| crystal | symmetry | system | method | remark | surface energy [J/m2] |
|---|---|---|---|---|---|
| NbWSi4 | C2/m, monoclinic | (1 0 0) surface plane, 8.0-Å-thick slab | DFT (r2SCAN) | doubtful: it includes the strain energy of another functional's geometry | 2.2 |
| SrMg2Bi2 | P-3m1, trigonal | (11-20) surface plane, 9.7-Å-thick slab | PET-OMAD-S (machine-learned potential) | - | 0.5 |